Computed values

| formula | case | method | Bader effective charge of Ca, positive for electron loss [e] | m_Hirshfeld(Ca) [Bohr magnetons] | total spin moment of the cell [Bohr magnetons] | shortest Ca-O distance [Å] |
|---|---|---|---|---|---|---|
| one Ca atom on free-standing monolayer h-BN with a single B vacancy whose 3 rim atoms are replaced by O | where it lands | r2SCAN+rVV10 | 0.35 | 0.00 | 0 | 2.51 |